{"formula": "an isolated pair of neutral Cl and W atoms", "case": "lowest electronic state found, relative to the separate atoms", "xc": "scalar-relativistic MP2", "remark": "not checked against measurements; lacks spin-orbit coupling, which matters here", "interaction energy (1.6 Å apart) [eV]": 5.090, "interaction energy (1.8 Å apart) [eV]": -0.815, "interaction energy (2 Å apart) [eV]": -3.433}